DFT results

At the r²SCAN level, LaCoGe$_3$ [#65] shows an average atomic basin volume of lanthanum from Bader analysis of 21.3 Å^3, an average atomic basin volume of cobalt from Bader analysis of 14.4 Å^3 and an average atomic basin volume of germanium from Bader analysis of 20.5 Å^3.
At the r²SCAN level, Pr$_2$Al$_3$Ge$_4$ [#64] shows an average atomic basin volume of praseodymium from Bader analysis of 20.7 Å^3, an average atomic basin volume of aluminum from Bader analysis of 10.5 Å^3 and an average atomic basin volume of germanium from Bader analysis of 27.7 Å^3.
At the r²SCAN level, V$_3$CrRh [#12] shows an average atomic basin volume of vanadium from Bader analysis of 11.3 Å^3, an average atomic basin volume of chromium from Bader analysis of 13.3 Å^3 and an average atomic basin volume of rhodium from Bader analysis of 18.3 Å^3.
According to r²SCAN+U, TbCrO$_4$ [#88] has an average atomic basin volume of terbium from Bader analysis of 13.2 Å^3, an average atomic basin volume of chromium from Bader analysis of 7.1 Å^3 and an average atomic basin volume of oxygen from Bader analysis of 12.7 Å^3.
At the r²SCAN level, Ag2GaGeS4 [I-4] shows an average atomic basin volume of silver from Bader analysis of 22.2 Å^3, an average atomic basin volume of gallium from Bader analysis of 12.9 Å^3, an average atomic basin volume of germanium from Bader analysis of 17.4 Å^3 and an average atomic basin volume of sulfur from Bader analysis of 26.5 Å^3.
According to r²SCAN, ZrSnGe [#63] has an average atomic basin volume of zirconium from Bader analysis of 15.8 Å^3, an average atomic basin volume of tin from Bader analysis of 23.6 Å^3 and an average atomic basin volume of germanium from Bader analysis of 22.5 Å^3.
At the r²SCAN level, Mg$_4$PtAg [#12] shows an average atomic basin volume of magnesium from Bader analysis of 7.2 Å^3, an average atomic basin volume of platinum from Bader analysis of 42.8 Å^3 and an average atomic basin volume of silver from Bader analysis of 37.9 Å^3.
At the r²SCAN level, Ti$_6$CrGa$_5$ [#71] shows an average atomic basin volume of titanium from Bader analysis of 12.0 Å^3, an average atomic basin volume of chromium from Bader analysis of 16.5 Å^3 and an average atomic basin volume of gallium from Bader analysis of 19.7 Å^3.
At the r²SCAN level, MgAg$_8$Ga$_4$ [#12] shows an average atomic basin volume of magnesium from Bader analysis of 6.0 Å^3, an average atomic basin volume of silver from Bader analysis of 18.6 Å^3 and an average atomic basin volume of gallium from Bader analysis of 16.6 Å^3.
According to r²SCAN, Ag$_4$BiP$_{10}$ [#160] has an average atomic basin volume of silver from Bader analysis of 21.8 Å^3, an average atomic basin volume of bismuth from Bader analysis of 27.0 Å^3 and an average atomic basin volume of phosphorus from Bader analysis of 19.9 Å^3.
At the r²SCAN+rVV10 level, RbMgPuSe$_3$ [#63] shows an average atomic basin volume of rubidium from Bader analysis of 29.3 Å^3, an average atomic basin volume of magnesium from Bader analysis of 6.4 Å^3, an average atomic basin volume of plutonium from Bader analysis of 21.7 Å^3 and an average atomic basin volume of selenium from Bader analysis of 41.6 Å^3.
According to r²SCAN, La$_2$IrPdSi$_4$ [#38] has an average atomic basin volume of lanthanum from Bader analysis of 21.2 Å^3, an average atomic basin volume of iridium from Bader analysis of 24.2 Å^3, an average atomic basin volume of palladium from Bader analysis of 20.6 Å^3 and an average atomic basin volume of silicon from Bader analysis of 17.4 Å^3.